Relaxed structures from a DFT study of an As vacancy near the interface of Al2O3 on In-terminated InAs(001)

They can include metastable forms and reference structures, such as a clean host or a free molecule. Learned potentials proposed many of the starting structures, and made any amorphous part.

A periodic cell (Al62As39H2In48O104, charge -3), relaxed in HSE06:
255
Lattice="12.2171 0 0 0 12.2171 0 -0.1269 -0.2775 28.9809" pbc="T T T"
In 3.301 5.491 0.015
In 2.691 0.177 0.308
In 6.308 8.796 0.508
In 11.949 9.003 0.535
In 8.938 6.164 0.605
In 6.149 3.058 0.658
In 9.311 11.782 0.657
As 1.388 4.246 1.452
As 4.438 7.369 1.648
As 1.435 10.607 1.791
As 10.731 1.371 1.892
As 4.38 1.519 1.854
As 7.407 10.639 1.987
As 10.601 7.454 2.13
As 7.527 4.634 2.172
In 2.975 9.002 3.241
In 2.834 3.036 3.346
In 0.043 5.828 3.293
In 5.874 -0.031 3.446
In 9.135 2.954 3.402
In 5.869 6.098 3.527
In 9.017 9.085 3.472
In -0.005 12.101 3.468
As 1.454 7.493 4.816
As 7.52 1.449 4.88
As 4.355 4.499 4.943
As 10.664 4.463 4.919
As 4.407 10.546 4.88
As 10.582 10.618 4.932
As 1.434 1.479 4.952
As 7.465 7.599 4.977
In 5.963 2.967 6.422
In 9.057 6.033 6.415
In 12.095 9.007 6.404
In 2.927 12.115 6.45
In 12.097 2.945 6.526
In 2.891 6.046 6.511
In 5.969 9.122 6.508
In 9.033 12.146 6.471
As 4.432 1.45 7.947
As 7.5 4.508 7.901
As 1.366 10.588 7.919
As 10.537 1.443 8.003
As 1.357 4.527 8.02
As 4.466 7.556 7.991
As 10.53 7.57 7.976
As 7.485 10.656 8.008
In 12.101 -0.091 9.529
In 5.935 -0.04 9.544
In 2.886 2.964 9.531
In 9.014 3.038 9.514
In 5.985 5.985 9.523
In 2.936 9.124 9.473
In 11.959 5.978 9.57
In 9.013 9.129 9.57
As 1.384 7.569 10.891
As 1.274 1.547 11.047
As 7.423 1.555 10.99
As 4.443 4.466 11.048
As 7.496 7.518 11.031
As 4.389 10.662 11.05
As 10.532 4.415 11.133
As 10.483 10.739 11.085
In 12.136 9.134 12.41
In 2.86 0.087 12.53
In 2.812 6 12.475
In 5.884 9.004 12.518
In 8.957 5.936 12.642
In 8.993 0.235 12.665
In 6.028 3.041 12.705
In 11.653 2.563 12.954
As 7.474 10.592 13.847
As 1.362 4.329 13.918
As 10.811 7.443 13.85
As 4.205 7.596 14.006
As 1.165 10.872 13.982
As 4.491 1.372 14.199
As 7.576 4.411 14.345
In 9.262 9.153 15.105
In 9.359 1.378 15.348
In 2.786 9.456 15.405
In 3.167 3.261 15.463
In 0.07 5.92 15.504
In 5.784 5.995 15.475
H 8.291 7.721 15.664
In 5.909 11.751 15.663
In 11.679 11.885 15.918
O 7.364 1.02 15.97
O 11.03 9.817 16.236
O 4.622 10.071 16.2
O 4.073 4.96 16.408
O 6.345 7.571 16.793
O 11.083 5.215 16.907
O 1.495 6.661 16.96
O 1.229 0.075 17.249
Al 5.072 8.691 17.236
O 8.255 9.828 17.212
O 9.05 2.454 17.257
O 2.465 2.633 17.363
O 1.798 9.607 17.447
Al 3.103 5.976 17.484
Al 7.919 8.081 17.477
O 3.786 7.587 17.554
O 9.708 7.735 17.629
Al 7.328 1.251 17.713
O 8.255 5.254 17.703
Al 9.84 5.974 17.748
Al 10.801 9.12 17.81
O 6.005 0.059 17.933
O 11.58 1.826 17.901
Al 1.041 1.675 17.964
Al 1.469 8.023 18.095
Al 8.348 3.663 18.324
Al 1.88 11.123 18.366
O 8.696 0.387 18.495
Al 8.703 10.882 18.506
O 6.834 2.738 18.622
O 5.688 9.586 18.599
Al 10.041 1.688 18.681
O 12.055 8.381 18.843
O 10.468 10.594 18.776
Al 3.024 3.169 18.968
O 2.682 4.908 18.965
Al 5.111 11.205 18.961
O 3.431 11.427 18.973
O 7.51 7.686 19.215
O 5.603 5.073 19.393
O 10.01 5.872 19.5
O 2.224 7.429 19.548
O 1.705 2.148 19.641
O 9.294 3.022 19.743
Al 6.394 6.481 19.868
O 8.065 10.163 19.937
O 0.802 11.509 19.87
O 4.343 2.627 20.039
Al 5.937 3.491 19.963
Al 6.588 9.115 20.143
Al 11.213 11.466 20.123
O 10.64 0.886 20.302
Al 1.955 5.748 20.422
O 0.208 6.096 20.366
O 5.296 7.79 20.404
Al 11.11 4.97 20.502
Al 11.69 7.766 20.497
Al 3.58 7.894 20.536
O 11.589 3.34 20.551
O 5.585 10.786 20.748
Al 9.113 6.571 20.875
O 9.932 8.118 20.953
Al 0.916 2.813 21.065
O 7.489 6.073 21.229
Al 10.137 2.356 21.321
O 3.04 9.41 21.255
Al 1.559 -0.05 21.385
Al 8.954 9.689 21.404
O 6.761 3.548 21.54
O 3.186 6.468 21.505
O 10.619 10.51 21.5
O 3.319 0.103 21.602
O 5.971 1.068 21.647
Al 4.285 1.649 21.589
O 1.765 4.256 21.6
O 10.127 5.442 21.881
O 0.301 8.266 21.925
O 7.387 8.777 21.915
Al 4.112 10.678 21.887
O 0.856 1.4 22.113
Al 6.626 11.704 22.19
O 8.805 1.641 22.297
O 8.298 11.128 22.333
Al 1.666 9.323 22.442
O 0.865 10.928 22.423
Al 7.12 2.154 22.595
Al 7.123 5.1 22.671
O 3.867 2.684 22.889
O 10.98 2.963 22.977
O 5.338 5.123 23.005
Al 4.104 6.374 22.961
Al 11.444 10.754 23.055
O 5.384 10.932 23.147
O 4.87 7.877 23.261
Al 9.008 0.171 23.413
Al 1.577 4.614 23.381
Al 6.585 8.122 23.356
O 10.874 0.196 23.482
O 8.455 4.277 23.516
O 0.178 5.614 23.452
Al 12.085 1.694 23.642
Al 10.504 4.916 23.581
O 3.019 10.429 23.591
O 7.205 0.563 23.774
Al 0.037 7.442 23.783
O 1.781 8.259 23.797
Al 4.815 3.689 23.904
O 7.292 6.592 23.923
O 2.929 5.602 24.078
O 6.357 2.805 24.172
O 11.49 9.385 24.151
O 1.138 3.149 24.269
O 10.491 6.717 24.266
Al 4.284 11.319 24.413
O 6.615 9.053 24.946
O 8.959 11.328 24.943
O 4.516 0.681 25.039
Al 2.627 9.216 25.028
Al 8.35 3.617 25.128
O 0.597 0.928 25.246
Al 6.516 1.262 25.311
O 10.073 4.167 25.345
O 4.496 4.406 25.543
Al 7.511 10.455 25.503
Al 7.263 6.358 25.695
O 0.412 7.575 25.665
O 4.246 10.171 25.745
Al 3.62 6.019 25.757
O 3.488 7.84 25.794
O 8.196 2.007 25.904
Al 1.342 2.467 25.871
Al 11.965 9.279 25.874
Al 10.402 6.868 25.99
O 1.417 10.196 25.978
Al 5.159 8.459 26.05
O 7.241 4.604 26.159
O 6.474 11.714 26.2
O 5.628 6.758 26.261
O 11.373 10.92 26.444
Al 0.659 11.8 26.414
O 8.68 7.065 26.458
Al 4.13 1.333 26.63
Al 9.69 11.176 26.559
O 5.667 2.182 26.715
O 2.766 2.278 26.761
Al 5.665 3.96 26.76
Al 10.947 4.048 26.85
O 10.677 8.418 26.852
O 8.421 9.956 26.918
O 0.239 3.172 27.021
O 11.446 5.734 27.005
O 2.401 5.717 27.057
Al 0.816 6.63 27.109
Al 5.149 10.937 27.09
Al 8.737 1.812 27.619
O 9.441 0.198 27.727
Al 9.086 8.551 27.727
O 5.54 9.329 27.652
O 4.084 -0.086 27.752
O 10.117 2.884 27.897
O 0.948 0.36 28.002
H 9.241 5.068 28.152
O 5.026 4.264 28.379
O 0.931 7.594 28.512
In 11.994 2.096 28.824
O 7.557 1.76 28.852
O 7.983 7.724 28.89
O 10.03 9.701 28.943

A periodic cell (Al62As39H2In48O104, charge +3), relaxed in HSE06:
255
Lattice="12.2171 0 0 0 12.2171 0 -0.1269 -0.2775 28.9809" pbc="T T T"
In 3.303 5.47 0.019
O 10.155 10.018 0.014
In 2.706 0.202 0.314
In 6.319 8.762 0.517
In 11.942 9.016 0.527
In 6.162 3.046 0.622
In 8.939 6.148 0.586
In 9.262 11.816 0.644
As 1.38 4.223 1.446
As 4.435 7.35 1.652
As 1.443 10.61 1.774
As 10.72 1.374 1.884
As 4.399 1.525 1.862
As 7.409 10.621 2.005
As 10.6 7.444 2.118
As 7.522 4.617 2.164
In 0.056 5.825 3.229
In 2.971 8.99 3.191
In 2.836 3.029 3.324
In 9.131 2.946 3.356
In 9.019 9.063 3.443
In -0.001 12.097 3.425
In 5.875 12.173 3.417
In 5.861 6.07 3.501
As 1.461 7.479 4.797
As 7.515 1.446 4.868
As 1.439 1.462 4.948
As 10.671 4.45 4.875
As 4.408 10.525 4.856
As 10.591 10.609 4.917
As 4.351 4.487 4.956
As 7.456 7.574 4.973
In 9.05 5.97 6.32
In 12.118 9.001 6.329
In 5.978 2.969 6.377
In 2.945 12.089 6.382
In 9.008 12.116 6.395
In 12.1 2.952 6.455
In 2.899 6.056 6.473
In 5.934 9.091 6.461
As 4.467 1.414 7.923
As 10.5 1.46 7.949
As 7.482 4.517 7.921
As 10.532 7.513 7.88
As 1.423 10.547 7.897
As 1.359 4.516 8.004
As 4.436 7.558 8.026
As 7.471 10.622 7.975
In 12.063 12.09 9.301
In 2.949 2.967 9.401
In 8.963 2.988 9.444
In 8.936 8.965 9.391
In 5.968 6.002 9.504
In 12.006 6.043 9.469
In 2.934 9.116 9.522
In 5.934 12.122 9.493
As 10.6 10.477 10.807
As 1.361 1.404 10.894
As 4.437 4.43 11.03
As 1.339 7.571 10.974
As 7.411 1.51 11.056
As 10.39 4.568 11.073
As 7.443 7.538 11.072
As 4.442 10.649 11.105
In 9.237 0.003 12.072
In 0.078 3.237 12.179
In 2.904 6.06 12.421
In 2.844 -0.023 12.528
In 12.08 9.101 12.508
In 5.973 9.105 12.639
In 5.937 3.034 12.704
In 8.928 6.106 12.723
H 7.138 10.019 13.666
As 1.345 4.559 14.015
As 4.308 7.565 14.008
As 1.223 10.808 14.028
As 10.486 7.767 14.115
As 4.251 1.497 14.198
As 7.362 4.565 14.327
As 9.867 0.366 14.547
In 9.388 9.972 15.214
In 8.467 2.43 15.4
In 2.833 9.322 15.401
In 3.014 3.335 15.633
In -0.03 6.131 15.571
In 5.605 6.099 15.845
In 12.002 11.906 16.029
In 5.265 -0.032 16.062
O 4.674 10.157 16.126
O 6.925 1.264 16.197
O 11.219 9.966 16.375
O 6.743 7.898 16.469
O 3.971 4.901 16.587
O 10.862 5.293 16.754
O 1.541 6.699 16.94
Al 5.309 8.784 17.088
O 8.365 10.024 17.131
O 1.454 0.023 17.266
O 9.089 2.663 17.349
O 4.322 7.353 17.253
O 2.322 2.6 17.447
O 1.829 9.507 17.394
O 9.649 7.833 17.524
O 11.522 1.34 17.624
Al 9.688 6.031 17.723
Al 3.144 6.055 17.749
Al 7.937 8.339 17.665
O 8.113 5.273 17.8
Al 7.113 1.269 17.949
Al 10.819 9.161 17.868
Al 0.994 1.55 18.074
Al 1.366 7.993 18.117
O 5.778 0.136 18.155
Al 1.91 10.983 18.389
O 8.607 0.471 18.478
Al 8.295 3.72 18.523
O 5.886 9.597 18.519
Al 10.052 1.695 18.604
Al 8.744 10.982 18.564
O 6.792 2.786 18.778
O 10.466 10.627 18.806
O 12.044 8.401 18.912
O 3.449 11.138 19.01
Al 2.885 3.063 19.097
O 2.621 4.806 19.061
Al 5.113 11.074 19.122
O 2.577 7.338 19.184
O 7.513 7.673 19.238
O 5.507 5.102 19.441
O 10.016 5.901 19.441
O 1.632 1.932 19.719
O 9.301 2.969 19.809
O 0.825 11.414 19.828
O 11.806 3.449 19.91
Al 6.391 6.464 19.897
O 8.112 10.109 19.902
O 4.269 2.587 20.107
Al 5.809 3.53 20.072
O 10.675 0.865 20.197
Al 6.611 9.084 20.229
Al 11.266 11.43 20.161
O 0.267 6.175 20.31
Al 11.189 4.961 20.361
O 5.298 7.793 20.353
Al 1.902 5.534 20.525
Al 3.588 7.838 20.534
Al 11.67 7.768 20.596
O 5.607 10.632 20.805
Al 9.144 6.526 20.879
O 9.921 8.1 20.969
Al 0.613 2.699 21.124
O 7.511 6.055 21.228
Al 1.668 -0.152 21.337
Al 10.038 2.202 21.266
O 3.003 9.325 21.258
Al 8.964 9.684 21.441
O 3.066 6.455 21.486
O 10.642 10.484 21.518
O 3.42 -0.035 21.582
O 5.99 1.02 21.624
Al 4.271 1.565 21.646
O 6.745 3.556 21.575
O 1.606 4.141 21.646
O 10.237 5.424 21.807
O 7.4 8.772 21.945
O 0.315 8.232 21.997
Al 4.134 10.519 21.986
O 1.053 1.257 22.119
O 8.32 11.158 22.306
Al 6.633 11.697 22.286
O 8.815 1.67 22.402
O 11.347 2.702 22.361
O 0.896 10.867 22.391
Al 1.696 9.278 22.519
Al 7.086 2.134 22.596
Al 7.084 5.146 22.713
O 3.938 2.624 22.945
O 5.274 5.145 22.953
Al 4.011 6.376 22.961
O 4.829 7.889 23.102
Al 11.49 10.73 23.078
O 5.413 10.872 23.203
Al 1.419 4.551 23.398
Al 6.531 8.139 23.393
Al 9.013 0.151 23.472
O 10.898 0.172 23.48
O 8.53 4.437 23.487
O 0.071 5.623 23.515
Al 0.009 1.541 23.562
Al 10.376 5.191 23.616
O 3.058 10.355 23.605
O 7.181 0.555 23.781
Al 0.038 7.475 23.829
Al 4.841 3.712 23.908
O 1.812 8.203 23.873
O 2.813 5.527 24.035
O 7.212 6.606 23.978
O 6.449 2.883 24.159
O 0.984 3.073 24.248
O 11.556 9.377 24.186
O 10.42 6.87 24.282
Al 4.3 11.287 24.462
O 4.546 0.667 25.04
O 6.582 9.056 24.978
O 8.954 11.304 24.955
Al 8.344 3.619 25.058
Al 2.7 9.158 25.093
O 0.714 0.817 25.198
O 10.138 4.099 25.2
Al 6.53 1.265 25.338
O 4.549 4.535 25.517
Al 7.505 10.439 25.557
Al 3.405 5.924 25.712
O 0.351 7.523 25.706
Al 1.321 2.4 25.845
Al 7.346 6.401 25.78
O 3.614 7.722 25.756
O 4.223 10.143 25.803
O 8.217 1.999 25.857
Al 12.007 9.284 25.926
Al 10.476 6.949 26.035
O 1.461 10.123 26.037
O 7.305 4.618 26.138
Al 5.234 8.413 26.206
O 6.475 11.72 26.224
O 11.408 10.933 26.433
Al 0.722 11.758 26.431
O 8.775 7.102 26.508
Al 4.135 1.392 26.6
O 5.884 6.853 26.584
Al 9.72 11.167 26.572
O 5.67 2.259 26.66
O 2.8 2.385 26.652
Al 10.944 4.005 26.759
Al 5.701 4.055 26.758
O 8.446 9.955 26.946
O 0.214 3.104 26.984
O 11.398 5.691 27.002
O 10.744 8.464 26.957
O 2.304 5.657 27.064
Al 5.13 10.978 27.123
Al 0.751 6.578 27.174
Al 8.732 1.809 27.583
O 4.07 -0.013 27.739
O 9.472 0.21 27.717
O 5.526 9.399 27.738
O 10.09 2.902 27.847
Al 9.113 8.569 27.787
O 0.986 0.383 27.988
H 9.152 5.01 28.148
O 5.021 4.263 28.378
O 0.918 7.538 28.567
O 7.547 1.712 28.815
In 11.942 2.08 28.786
O 8.023 7.744 28.954

A periodic cell (Al62As39H2In48O104, charge -4, net moment 1 μB), relaxed in HSE06:
255
Lattice="12.2171 0 0 0 12.2171 0 -0.1269 -0.2775 28.9809" pbc="T T T"
In 3.326 5.462 0.037
In 2.633 0.286 0.317
In 6.334 8.792 0.506
In 11.966 9.03 0.595
In 6.171 3.071 0.684
In 8.976 6.188 0.654
In 9.337 11.781 0.664
As 1.38 4.262 1.461
As 4.445 7.388 1.652
As 1.449 10.648 1.814
As 10.71 1.417 1.882
As 4.406 1.527 1.873
As 7.416 10.646 1.987
As 7.538 4.659 2.196
As 10.61 7.493 2.192
In 2.838 3.045 3.337
In 0.077 5.856 3.324
In 2.971 9.022 3.257
In 9.123 2.952 3.429
In 5.895 -0.013 3.462
In 5.865 6.119 3.535
In 9.006 9.112 3.506
In 12.185 12.137 3.454
As 7.508 1.467 4.931
As 10.654 4.489 4.933
As 1.45 7.54 4.867
As 4.413 10.568 4.896
As 1.422 1.5 4.953
As 4.342 4.521 4.955
As 7.456 7.614 5.005
As 10.576 10.653 4.957
In 5.936 2.987 6.442
In 9.05 6.039 6.431
In 12.086 9.044 6.431
In 2.914 12.134 6.448
In 9.029 -0.05 6.499
In 12.086 2.968 6.528
In 2.883 6.067 6.527
In 5.958 9.138 6.526
As 7.485 4.518 7.925
As 1.356 10.624 7.949
As 4.404 1.468 7.97
As 10.539 1.462 8.027
As 1.348 4.54 8.036
As 4.46 7.569 8.017
As 10.516 7.589 7.993
As 7.477 10.669 8.031
In 5.916 -0.027 9.547
In 9.007 3.048 9.526
In 5.972 5.99 9.538
In 2.923 9.142 9.479
In 12.093 -0.064 9.559
In 2.857 2.973 9.556
In 11.942 5.987 9.575
In 8.998 9.135 9.583
As 1.371 7.58 10.894
As 7.409 1.56 10.998
As 7.482 7.523 11.048
As 1.246 1.572 11.095
As 10.523 4.422 11.15
As 4.427 4.474 11.068
As 4.376 10.675 11.063
As 10.474 10.74 11.1
In 12.125 9.131 12.42
In 2.848 0.098 12.537
In 2.792 6.014 12.479
In 5.858 9.001 12.52
In 8.943 5.939 12.647
In 8.95 0.201 12.662
In 6.02 3.049 12.711
In 11.627 2.595 13.013
As 1.348 4.359 13.939
As 10.805 7.432 13.863
As 7.449 10.564 13.861
As 4.185 7.598 14.016
As 1.157 10.872 13.983
As 4.482 1.379 14.203
As 7.566 4.418 14.354
In 9.261 9.147 15.109
In 9.362 1.364 15.299
In 2.776 9.462 15.405
In 3.167 3.281 15.452
In 0.058 5.929 15.545
In 5.781 6.008 15.471
H 8.323 7.699 15.693
In 5.895 11.755 15.66
O 7.366 1.012 15.937
In 11.666 11.873 15.909
O 11.04 9.794 16.235
O 4.606 10.074 16.209
O 4.073 4.974 16.407
O 6.346 7.596 16.769
O 11.133 5.25 17.017
O 1.516 6.695 16.954
O 1.231 0.077 17.237
O 9.041 2.443 17.225
Al 5.073 8.701 17.246
O 8.265 9.827 17.207
O 2.455 2.649 17.343
Al 3.113 5.988 17.491
Al 7.92 8.081 17.474
O 1.807 9.613 17.457
O 3.811 7.585 17.616
Al 7.337 1.255 17.676
O 8.272 5.254 17.694
O 9.708 7.738 17.672
Al 9.844 5.985 17.812
Al 10.8 9.12 17.815
O 6.007 0.067 17.908
Al 1.034 1.682 17.93
O 11.574 1.843 17.861
Al 1.462 8.036 18.109
Al 8.345 3.657 18.295
Al 1.892 11.136 18.359
O 8.693 0.384 18.476
Al 8.708 10.88 18.503
Al 10.04 1.681 18.645
O 6.82 2.746 18.57
O 5.695 9.602 18.601
O 10.476 10.601 18.765
O 12.051 8.39 18.858
Al 3 3.18 18.953
O 2.662 4.922 18.956
Al 5.124 11.225 18.959
O 3.441 11.446 18.968
O 7.488 7.692 19.2
O 5.591 5.093 19.345
O 1.683 2.148 19.607
O 9.957 5.862 19.571
O 2.198 7.437 19.568
O 9.289 3.007 19.709
Al 5.906 3.496 19.9
Al 6.391 6.484 19.86
O 8.09 10.144 19.933
O 0.814 11.507 19.858
O 4.319 2.634 20.015
Al 6.596 9.121 20.141
Al 11.227 11.464 20.112
O 10.658 0.884 20.263
Al 1.937 5.76 20.42
O 0.175 6.102 20.397
O 5.302 7.797 20.416
Al 11.084 4.966 20.534
Al 11.702 7.788 20.521
Al 3.584 7.896 20.525
O 11.567 3.339 20.552
O 5.615 10.824 20.735
Al 0.903 2.805 21.03
Al 9.109 6.558 20.975
O 9.949 8.096 21.017
O 7.469 6.062 21.239
O 3.079 9.43 21.236
Al 10.125 2.336 21.286
Al 1.579 -0.046 21.366
Al 8.955 9.69 21.416
O 6.689 3.56 21.47
O 1.752 4.252 21.544
O 3.186 6.47 21.504
O 10.629 10.507 21.489
O 3.332 0.129 21.6
Al 4.283 1.704 21.613
O 5.96 1.135 21.713
O 0.353 8.285 21.923
O 7.417 8.743 21.915
Al 4.15 10.714 21.852
O 10.095 5.368 21.962
O 0.85 1.397 22.078
O 8.815 1.601 22.239
Al 6.643 11.796 22.238
O 8.29 11.12 22.336
O 0.886 10.937 22.407
Al 1.726 9.349 22.452
Al 7.046 5.04 22.637
Al 7.178 2.293 22.668
O 3.707 2.766 22.849
O 11.013 2.98 22.994
O 5.298 5.098 23.024
Al 4.1 6.379 22.968
Al 11.468 10.747 23.04
O 5.392 10.959 23.141
Al 1.672 4.548 23.337
O 4.914 7.849 23.28
Al 9.022 0.165 23.401
O 0.292 5.601 23.426
Al 6.631 8.067 23.354
O 10.888 0.189 23.46
O 8.119 3.889 23.462
Al 12.107 1.677 23.62
Al 10.782 4.925 23.581
O 3.021 10.401 23.574
O 7.255 0.585 23.791
Al 0.122 7.463 23.779
O 1.855 8.22 23.764
Al 4.702 3.681 23.924
O 7.346 6.504 23.901
O 2.955 5.568 24.082
O 11.548 9.371 24.127
O 6.1 2.665 24.187
O 1.157 3.13 24.244
O 10.607 6.717 24.236
Al 4.273 11.285 24.407
O 6.654 9.012 24.929
O 8.976 11.302 24.929
Al 2.644 9.176 25.036
O 4.441 0.629 25.068
Al 8.368 3.59 25.148
O 0.625 0.904 25.189
O 10.054 4.237 25.25
Al 6.463 1.24 25.3
Al 7.521 10.438 25.487
O 4.466 4.387 25.584
Al 7.267 6.313 25.688
O 0.492 7.593 25.661
O 4.256 10.123 25.727
Al 1.356 2.439 25.844
Al 3.619 5.995 25.783
O 3.506 7.807 25.801
O 8.17 1.996 25.898
Al 11.983 9.266 25.863
O 1.433 10.177 25.945
Al 10.399 6.855 25.952
Al 5.183 8.431 26.035
O 7.241 4.564 26.15
O 5.648 6.734 26.242
O 6.453 11.681 26.167
O 8.69 7.027 26.42
O 11.377 10.905 26.394
Al 0.669 11.773 26.354
Al 9.697 11.158 26.554
Al 4.107 1.291 26.66
O 5.649 2.128 26.749
O 2.761 2.269 26.768
Al 5.662 3.903 26.758
Al 10.944 4.046 26.789
O 10.675 8.404 26.793
O 0.226 3.17 26.936
O 11.457 5.728 26.941
O 8.424 9.94 26.907
O 2.4 5.717 27.082
Al 0.822 6.634 27.115
Al 5.136 10.909 27.085
Al 8.733 1.801 27.609
O 5.558 9.304 27.636
O 9.432 0.184 27.715
Al 9.112 8.548 27.715
O 4.075 -0.127 27.773
O 10.105 2.888 27.81
O 0.937 0.323 27.918
H 9.335 5.092 28.218
O 5.056 4.255 28.38
O 0.885 7.603 28.514
In 12.059 2.085 28.785
O 7.575 1.781 28.86
O 8.009 7.719 28.868
O 10.061 9.707 28.903
